Calculated properties

Formula, Symmetry, Functional, Calculated band gap Eg [eV]
Cl6CsIrNaRb, F-43m, DD-r²SCANH, 4.91